Computed values

Compound, Space group, Method, Formation energy [eV per atom]
AlIn₂La₆, #189, r²SCAN, -0.42
Na5SbO5, C2/c, r²SCAN, -1.71
Ba4UPu3O12, C2/m, r²SCAN, -3.37
IrRhTi₄, #12, r²SCAN, -0.73
C₆H₁₂N₂O₃, #2, r2SCAN+rVV10, -0.45
BaGeSi, #47, r²SCAN, -0.48
SnHfS₄, #10, r2SCAN+rVV10, -1.10
Ni₂TlCs₂F₇, #139, r2SCAN+U, -2.49
C₁₄H₈Br₆, #2, r2SCAN+rVV10, 0.03
PaTlK₂Se₄, #10, r2SCAN+rVV10, -1.37
Al₅GaV₆, #71, r²SCAN, -0.31
C₁₇H₁₀BrNO₄, #4, r2SCAN+rVV10, -0.07